Calculated properties

We ran r2SCAN on the (0001) intrinsic stacking fault with ...ABABCACA... stacking in Mg (magnesium metal) (#194) (remark: rough) and found that its dilatation normal to the fault plane is 0.03 Å.